Calculated properties

interstitial H near the interface of amorphous Al2O3 on monolayer MoS2 (5.7 Å into the amorphous Al2O3 from interface 2, bonded to 1 O at charge +1, bonded to 2 Al at charge -1) was studied in HSE06+D3(BJ) (remark: one site in one model; shallow levels aren't counted; its depth differs with its charge), where its charge state stable throughout the bandgap of single-layer MoS2 equals 1 e.